* outward diffusion of F at the Si-terminated NiSi2(111) surface, the most weakly bound atom of an adsorbed layer of 5.9 F atoms/nm² (3 per cell), with the others left on the surface, from its most stable site up to 2.58 Å deep to that on the surface: BEEF-vdW + harmonic transition-state theory on rescaled rev-vdW-DF2 geometries and vibrations (remark: not checked against measurements; a whole plane shifted sideways, so it may depend on the slab's size; the saddle leads to a state with another adatom moved) log10 of the rate constant in s⁻¹ (200 °C) 4.2, log10 of the rate constant in s⁻¹ (300 °C) 5.6, log10 of the rate constant in s⁻¹ (400 °C) 6.7
* the reaction TiCpCl3* → Ti(cyclo[CCHCHCHCH])Cl3* + H* on Al-terminated Al3Ti(110) precovered with 2.9 CH3CH(CH2)CH3 per nm², 1.4 nm² cell: rev-vdW-DF2 (remark: this method missed its lab check on clean surfaces' barriers; the layer rearranges into a higher form than its reference, and a lower one may exist; the search may have missed a lower arrangement of the layer) energy of the transition state less that on the clean surface, both relative to the gas 0.17 eV
* unsupported (111) nanosheet comprising 10 cationic layers of orthorhombic Pca21-ZrO₂, c as polar axis, F⁻ bound to the positive polar surface and F on O sites of the negative one, areal density 1 per 46 Å² each: r2SCAN+rVV10 (remark: not checked against measurements; the bare film is only metastable) energy change from the bare film (per pair of charges put on the faces, taking up HF and giving off H2O, negative if favorable) -4.264 eV, change in ionisation energy from the bare film (from the bulk band edge, mean of both faces) -0.15 eV
* Ru(10-10) + 17.4 F/nm² (adsorbed on the bare surface), removal of one surface atom as RuF3(g), surface unit cell of 0.92 nm²: r2SCAN+rVV10 (remark: not checked against measurements; a rebuilt layer, which a real surface needn't reach; an upper bound; its electronic state is in doubt; r2SCAN+rVV10's magnetism here may be an artefact) removal energy (at the easiest site found, with any ligands taken from the surface) 2.49 eV
* amorphous Al₂O₃ sandwiched between Mo(110) electrodes with 6.2 additional O atoms/nm², Al atom (bonded to 3 O at 1.72 to 1.77 Å and 1 C at 1.89 Å; bonded to the added C; 2.8 Å into the amorphous Al2O3 from the electrode's outer plane) at C on O's site (0.9 Å outside the electrode's outer plane) in a stack: LAK ΔSCF on r2SCAN geometries (remark: atoms' shifts narrowly missed their lab check; one small model of the interface; the stack has a lower, rebuilt form; includes a wider rearrangement of the stack; atoms move off their sites; the shift's zero is unsure by a few tenths of an eV; the frozen core made Al's shifts 12% off in test molecules) core-level Al 2p binding-energy shift (relative to the mean line 3 to 5.5 Å from the metal in the amorphous Al2O3 without the defect) -1.87 eV
* baddeleyite-type HfO₂, Si–Si defect pair (Si_Hf–Si_Hf), total magnetic moment 1 μB for q = -1 and 0 μB for q = -2: DD-r2SCAN (remark: one charge is never the lowest (negative U); such barriers missed their lab check, and real ones can be far lower) classical capture barrier from the configuration-coordinate curves (electron capture at charge -1) 0.00 eV, Marcus capture barrier (electron capture at charge -1) 0.00 eV
* homogeneous gas reaction Ga(C₂H₅)₃ + CF₃ → Ga(C₂H₄)(C₂H₅)₂ + CHF₃ (abstraction route): ωB97X-D3(BJ) reaction entropy at 298 K and 1 bar -7.2 J/(mol K), zero-point contribution to the reaction enthalpy 3.0 kJ/mol
* unsupported (111) nanosheet comprising 6 cationic layers of orthorhombic Pca21-Hf₀.₅Zr₀.₅O₂, polar axis c, Hf and Zr in alternate planes, with 1 × (OH⁻ added on the positive face and H⁺ added on the negative face), doped with 1 Ti for Hf per 45 Å² cell, dopants in the outermost cation layer at the polarization's negative face: LDA on r2SCAN+rVV10 geometries (remark: the same calculation in r2SCAN+rVV10 missed its lab check) segregation energy from the film's middle (negative if favorable) -0.257 eV per Ti
* V_O in a-In-Ga-Zn-O (In:Ga:Zn = 2:3:1), O site with 1 In + 2 Ga neighbours, averaged over 11 sites, EF = CBM, ½O₂ reference: HSE06 (remark: a learned potential made the glass; not checked against measurements) formation energy (charge +2) 3.38 eV
* the gas-phase ligand exchange Sn(CH3)4 + GeH4 → SnH(CH3)3 + GeH3CH3: CCSD(T)//ωB97X-D3(BJ) (remark: not checked against measurements; its basis overbinds saddles with such heavy atoms, so the barrier is probably too low) activation enthalpy at 298 K (from separated reactants, singlet path) 281.2 kJ/mol
* SiHI₃(ads) on CoSi₂(110) with Co/Si termination: optB88-vdW//rev-vdW-DF2 (remark: the same calculation in rev-vdW-DF2 missed its lab check; some starts fell apart, so it may be short-lived) adsorption energy (negative if bound) -1.15 eV, formation energy (against HI(g), SiH4(g) and H2(g)) -3.22 eV
* (Be, Ge)-codoped w-GaN with Be on 12.5% and Ge on 12.5% of cation sites, fully relaxed, single Ga₃₆Be₆Ge₆N₄₈ SQS: HSE06 (remark: not checked against measurements) electromechanical coupling kt² 0.9 %
* β-ZrF₄(100) bearing one additional ZrF₄ unit, ligand transfer F* + SnCl4 → Cl* + SnFCl3, which hands Cl to the added Zr atom (originally bonded to 6 F), surface unit cell of 1.54 nm²: RPBE//r2SCAN+rVV10 (remark: r2SCAN+rVV10 missed its lab check on barriers; a higher saddle may lie on the way; the saddle may be that of another motion) activation barrier (from the adsorbed state) -0.29 eV, transition-state energy (relative to the separated reactants) 1.02 eV, reverse barrier (from the adsorbed products) 0.09 eV, overall barrier (largest rise from any state to a later one, desorption included) 1.31 eV
* SiH₃N(C(CH₃)(NCH(CH₃)₂))(CH(CH₃)₂)* → iPr-amd* + SiH₃* on Cu(111), iPr-amd: N,N'-diisopropylacetamidinate: rev-vdW-DF2 N-Si distance in the transition state (breaking bond) 2.50 Å, magnitude of the transition state's imaginary frequency (rigid slab) 225 cm-1, net Bader charge on the adsorbate in the transition state -0.32 e, zero-point correction to the forward barrier -0.03 eV
* cubic Y2O3 (Ia-3), Ge on Y's site next to N on O's site, in its lowest form at each charge: r²SCAN (remark: not checked against measurements) lowest principal value of the elastic dipole (positive if it expands the crystal) (charge 0) -10.6 eV, middle principal value of the elastic dipole (positive if it expands the crystal) (charge 0) -9.9 eV, highest principal value of the elastic dipole (positive if it expands the crystal) (charge 0) -5.6 eV
* amorphous gallium-zinc oxide (1:5 Ga:Zn), O atom (bonded to 4 Zn at 1.95 to 2.03 Å), pristine, quenched model 5: r2SCAN with semicore states (remark: such values missed their lab check; a learned potential made the glass; the sign means little, as η is near 1) quadrupole coupling C_Q of ¹⁷O 1.70 MHz
* amorphous In-Ga-Zn oxide (In:Ga:Zn = 1:4:1), Ga atom (bonded to 5 O; to 6 O without the defect; 2.36 Å from the defect) at an O vacancy (charge 0; the missing O was bonded to 1 In, 1 Ga and 2 Zn; nearest metals Zn at 1.7 Å, In at 1.7 Å, Zn at 1.8 Å, Ga at 2.4 Å and Ga at 3.6 Å): LAK on r2SCAN geometries (remark: such values missed their lab check; a learned potential made the glass) quadrupole coupling C_Q of ⁷¹Ga -13.4 MHz
* Hf₀.₅Zr₀.₅O₂:(La,W) in the polar Pca2₁ phase, on 6.25% and 3.12% of cation sites respectively, fully relaxed, single Zr₁₅Hf₁₄La₂WO₆₄ SQS: HSE06 (remark: not checked against measurements) Hill bulk modulus 157 GPa, Hill shear modulus 93 GPa
* CH₃OH* → CH₃* + OH* step on acac-precovered Ir(111) (1.9 acac nm⁻²), 1.61 nm² cell, acac: acetylacetonate: harmonic transition-state theory on rev-vdW-DF2 (remark: this method missed its lab check on clean surfaces' barriers; the barrier may be too high, as the path starts above the reactants' lowest state; only an estimate, as no saddle converged) log10 of the forward rate constant in s⁻¹ (200 °C) -7.4, log10 of the forward rate constant in s⁻¹ (300 °C) -3.7, log10 of the forward rate constant in s⁻¹ (400 °C) -1.1, log10 of the backward rate constant in s⁻¹ (300 °C, per site at unit coverages) -6.3, log10 of the reaction probability per collision from the gas (300 °C, if the layer doesn't block it) -14.3
* (0001)-oriented α-Al₂O₃ with a bare surface, band of the symmetric N-C stretch of CH3 bonded to N (mixed with the rock of CH3 bonded to N; the higher in wavenumber of 2 such; one mode per cell) at the reacting site after the step SiMe2(NMe2)2 → SiMe2(NMe2)* + NMe2*, 1.4 nm² supercell: r2SCAN+rVV10 (remark: other bonds also changed, which the equation doesn't show; the product may have lower forms) mean length of the stretching bonds 1.443 Å, Cartesian force constant between the bond's two atoms (along the bond) 21.2 eV/Å², share of the named motion in the band 68 %
* adsorbate-free 4H-SiC(11-20), etch step Cl2(g) → 2 Cl (each on 1 Si) (Cl2 breaking its Cl-Cl bond), surface unit cell of 1.07 nm²: rev-vdW-DF2//r2SCAN+rVV10 (remark: not checked against measurements; a spin crossing wasn't calculated; its electronic state is in doubt; the path was followed in a higher electronic state; the saddle may be that of another motion) reverse barrier 3.13 eV
* otherwise adsorbate-free Si(001)-(2×1), reaction NH2* → NH* + H* (decomposition of an adsorbed fragment; the group's H moves to a surface Si atom that is two bonds from its site, and its N atom bonds to a surface Si atom that is bonded to its site) at the two atoms of one dimer (Si-NH2 and Si-H), surface cell area 2.36 nm²: rev-vdW-DF2//r2SCAN+rVV10 (remark: r2SCAN+rVV10 missed its lab check on barriers; a spin crossing wasn't calculated; its electronic state is in doubt) activation barrier 1.98 eV, reverse barrier 1.27 eV
* Sb-for-Hf substitution in amorphous Hf₄₁Si₁₁N₄₈, site-averaged: RPBE on r2SCAN geometries (remark: not checked against measurements; a learned potential made the glass; some hops differ from the host atom's; only 2 sites gave a value; sites were chosen for an easy hop of the host's atom) binding energy to a neighbouring Hf vacancy (positive if they attract) -0.66 eV, activation energy of the vacancy hop relative to Hf's own (barrier difference less binding) 0.03 eV
* CoCl adsorbed on Al/Co-terminated CoAl(110) precovered with 6.6 Cl per nm², 0.91 nm² cell: optB88-vdW//rev-vdW-DF2 (remark: the same calculation in rev-vdW-DF2 missed its lab check on clean surfaces; the program warned about an electronic state) change in adsorption energy from the clean surface (positive if weaker) 0.84 eV